First-principles data

[transition-state theory on ωB97M-V//r²SCAN+rVV10] amorphous Al2O3 at 7.2 OH·nm⁻² bearing the O-Ru(EtCp)* species left when Ru(EtCp)(NC4H4) reacts with O-H* and loses its pyrrolyl ligand as pyrrole, H2 adsorbed, 1.11 nm² supercell, gas pressure 10 Pa (remark: not checked against measurements; one patch of a glass that a learned potential made; the precursor's own reaction is doubtful; the reference surface relaxed to a lower form; the slab has a lower form): lg θ_eq for molecular adsorption at 250 °C, with no reactions considered = -8.3
[transition-state theory on optB88-vdW//r²SCAN+rVV10] bare Mo(110) surface, Mo(CO)6 adsorbed on a full inhibitor layer of diethyl sulfide (bound by Et2S → C2H5S* + C2H5*; 2.6 per nm²), 1.54 nm² supercell, gas pressure 10 Pa (remark: not checked against measurements; with estimated vibrations): lg θ_eq for molecular adsorption at 250 °C, with no reactions considered = -7.0
[transition-state theory on r²SCAN+rVV10] dried amorphous SiO2, with strained, exposed Si and 1.4 free OH per nm², bis(cyclopentadienyl)ruthenium adsorbed, 1.45 nm² cell, gas at 10 Pa (remark: not checked against measurements; one patch of a glass that a learned potential made; the slab has a lower form): lg θ_eq for molecular adsorption at 250 °C, with no reactions considered = -5.2
[transition-state theory on rev-vdW-DF2//r²SCAN+rVV10] bare W(110) surface, MoCl5 adsorbed on a full inhibitor layer of acetone (bound by acetone → C3H5O* + ½ H2; 4.7 per nm²), less one molecule per cell,, 1.48 nm² supercell, gas pressure 10 Pa (remark: not checked against measurements; the inhibitors move aside, over an unknown barrier; with estimated vibrations): lg θ_eq for molecular adsorption at 400 °C, with no reactions considered = 0.0
[transition-state theory on rev-vdW-DF2//r²SCAN+rVV10] bare Pt(111), HfCl4 adsorbed on a full inhibitor layer of aniline (bound by aniline → aniline*; 1.8 per nm²), 1.67 nm² cell, gas at 10 Pa (remark: not checked against measurements; it binds more strongly between the inhibitors; rates may be too high at low temperature; with estimated vibrations): lg θ_eq for molecular adsorption at 250 °C, with no reactions considered = -2.9
[transition-state theory on r²SCAN+rVV10] bare Cu(111), tricarbonyl(trimethylenemethane)ruthenium adsorbed on a full inhibitor layer of octylphosphonic acid (bound by OctPO3H2 → PC8H18O3* + ½ H2; 5.4 per nm²), 1.48 nm² cell, gas at 10 Pa (remark: not checked against measurements; with estimated vibrations): lg θ_eq for molecular adsorption at 250 °C, with no reactions considered = -11.2
[transition-state theory on optB88-vdW//r²SCAN+rVV10] bare Ru(0001) surface, (cyclopentadienyl)tris(dimethylamido)hafnium adsorbed on a full inhibitor layer of octylphosphonic acid (bound by OctPO3H2 → PC8H18O3* + ½ H2; 5.7 per nm²), less one molecule per cell,, 1.57 nm² supercell, gas pressure 10 Pa (remark: not checked against measurements; the reference layer relaxed to a lower form; with estimated vibrations): lg θ_eq for molecular adsorption at 250 °C, with no reactions considered = -6.4
[transition-state theory on r²SCAN+rVV10] wurtzite CoO(0001) with 5.7 bridging OH per nm² (a model of native cobalt oxide), HfCl4 adsorbed on a full inhibitor layer of 3-hexyne (bound by hexyne + H* → C6H11*; 2.8 per nm²), 1.40 nm² supercell, gas pressure 10 Pa (remark: not checked against measurements; with estimated vibrations): lg θ_eq for molecular adsorption at 250 °C, with no reactions considered = -9.9
[transition-state theory on HSE06-D3(BJ)//r²SCAN+rVV10] a-Ta2O5 (4.7 OH/nm²), MoCl5 adsorbed on a full inhibitor layer of acetic acid (bound by AcOH + OH* → C2H3O2* + H2O; 3.9 per nm²), 1.27 nm² supercell, gas pressure 10 Pa (remark: not checked against measurements; one patch of a glass that a learned potential made; the slab has a lower form; with estimated vibrations): lg θ_eq for molecular adsorption at 400 °C, with no reactions considered = -2.7
[transition-state theory on rev-vdW-DF2//r²SCAN+rVV10] bare NiAl(110) slab, bis(ethylcyclopentadienyl)ruthenium adsorbed on a full inhibitor layer of aniline (bound by aniline → C6H6N* + ½ H2; 4.3 per nm²), 0.92 nm² supercell, gas pressure 10 Pa (remark: not checked against measurements; with estimated vibrations): lg θ_eq for molecular adsorption at 250 °C, with no reactions considered = -8.5
[transition-state theory on r²SCAN+rVV10] Si0.5Ge0.5(100)-(2×1), with one H on each dimer atom, SiCl4 adsorbed, 1.22 nm² cell, gas at 10 Pa (remark: not checked against measurements; one random arrangement of the alloy): lg θ_eq for molecular adsorption at 250 °C, with no reactions considered = -9.4
[transition-state theory on ωB97M-V//r²SCAN+rVV10] hydroxylated m-HfO2(-111) (2.3 terminal OH/nm², 2.3 bridging OH/nm²), tricarbonyl(2,3-dimethylbutadiene)ruthenium adsorbed, 1.31 nm² supercell, gas pressure 10 Pa (remark: not checked against measurements): lg θ_eq for molecular adsorption at 250 °C, with no reactions considered = -5.2
[transition-state theory on optB88-vdW//r²SCAN+rVV10] amorphous MoO3 with 4.1 OH per nm² (a model of molybdenum's native oxide), carrying the product of Ru(cymene)(chd) → Ru(cymene)* + chd, H2 adsorbed, 1.46 nm² supercell, gas pressure 10 Pa (remark: not checked against measurements; includes a rearrangement of the surface; one patch of a glass that a learned potential made; the precursor's own reaction is doubtful): lg θ_eq for molecular adsorption at 250 °C, with no reactions considered = -9.1
[transition-state theory on r²SCAN+rVV10] disordered RuO2 layer on Ru(0001), with 3.8 OH per nm² (a model of ruthenium's native oxide), bis(ethylcyclopentadienyl)ruthenium adsorbed on a full inhibitor layer of bis(dimethylamino)dimethylsilane (bound by SiMe2(NMe2)2 + H* → SiC4H12N* + C2H7N; 1.9 per nm²), less one molecule per cell,, 1.57 nm² cell, gas at 10 Pa (remark: not checked against measurements; its electronic state is in doubt; one patch of a glass that a learned potential made; with estimated vibrations): lg θ_eq for molecular adsorption at 250 °C, with no reactions considered = -6.9
[transition-state theory on optB88-vdW//r²SCAN+rVV10] TiN(111), with a full layer of O in the places of the next N, and H on one O in three, bis(acetylacetonato)dioxomolybdenum adsorbed, 1.62 nm² cell, gas at 10 Pa (remark: not checked against measurements; includes a rearrangement of the surface): lg θ_eq for molecular adsorption at 250 °C, with no reactions considered = -0.2
[transition-state theory on optB88-vdW//r²SCAN+rVV10] H-terminated Co(0001) with one H atom in every fcc hollow, MoCl5 adsorbed, 0.84 nm² supercell, gas pressure 10 Pa (remark: not checked against measurements; a structure isn't fully relaxed; another reaction may be faster; the adsorbed molecule has a nearly broken bond): lg θ_eq for molecular adsorption at 250 °C, with no reactions considered = -9.4
[transition-state theory on r²SCAN+rVV10] amorphous Si3N4 with 4.3 NH2 and 4.3 NH per nm², carrying the product of N-H* + CoCp2 → N-Co(C5H5)* + CpH, H2 adsorbed, 1.16 nm² cell, gas at 10 Pa (remark: not checked against measurements; a bond of the adsorbed molecule is much longer than in the gas; includes a rearrangement of the surface; one patch of a glass that a learned potential made; the precursor's own reaction is doubtful; the reference surface relaxed to a lower form; the slab has a lower form): lg θ_eq for molecular adsorption at 250 °C, with no reactions considered = -7.8
[transition-state theory on ωB97M-V//r²SCAN+rVV10] GaN(0001) with 75% of the surface Ga atoms bearing OH and 25% bearing H2O, bis(ethylcyclopentadienyl)ruthenium adsorbed, 1.05 nm² supercell, gas pressure 10 Pa (remark: not checked against measurements; the polar slab has an unscreened field; the slab has a lower form): lg θ_eq for molecular adsorption at 250 °C, with no reactions considered = -6.1
[transition-state theory on r²SCAN+rVV10] hydroxylated (0001) surface of wurtzite ZnO with 5.6 bridging OH groups per nm², tetrakis(dimethylamido)hafnium adsorbed on a full inhibitor layer of (dimethylamino)trimethylsilane (bound by SiMe3(NMe2) + H* → SiC3H9* + C2H7N; 2.8 per nm²), 1.44 nm² supercell, gas pressure 10 Pa (remark: not checked against measurements; the polar slab has an unscreened field; with estimated vibrations): lg θ_eq for molecular adsorption at 250 °C, with no reactions considered = -10.7